* orthorhombic zirconium nitride (Zr2N) (space group Pnnm, #58): rSCAN (remark: doubtful: it includes the strain energy of another functional's geometry) formation energy -1.43 eV per atom
* orthorhombic In3AsS2 (space group Immm, #71): r2SCAN formation energy -0.50 eV per atom
* rhombohedral Au8SeF6 (space group R-3, #148): PBEsol formation energy -0.39 eV per atom
* hexagonal calcium gold arsenide (CaAuAs) (space group P63mc, #186): HSE06 (remark: doubtful: it includes the strain energy of another functional's geometry) formation energy -0.94 eV per atom